Computed values

harmonic transition-state theory on rev-vdW-DF2 gives the reaction MoH2Cp2* → MoHCp2* + H* on Mo(321) precovered with 10.8 H per nm² (slab area 1.67 × 10⁻¹⁴ cm² per cell) (remark: this method missed its lab check on clean surfaces' barriers; may be too fast, as any rise to the separated fragments isn't counted) a common logarithm of the reaction probability per surface collision from the gas phase at 300 °C, layer blocking not included of 0.0.